compound & case & theory & remark & result \\
\hline
chlorine diffusion along the CSL heterointerface of Mo(110) and Ta-terminated TaN(0001) in the WC structure & near-coincidence 15:14 cell, rotated through 0.4°, TaN layer under 1.4% and -0.7% in-plane strain & r²SCAN & this method missed its lab check; an idealized interface & migration barrier of the Cl interstitial or interstitialcy (along [-111]) 2.46 eV; migration barrier of the Cl interstitial or interstitialcy (along [1-12]) 2.38 eV \\
Cl transport along the symmetric Σ13 (510)[001] tilt grain boundary in bcc Mo & - & GGA-PBEsol & the same calculation in r2SCAN missed its lab check & migration barrier of the Cl interstitial or interstitialcy (along [001]) 1.12 eV \\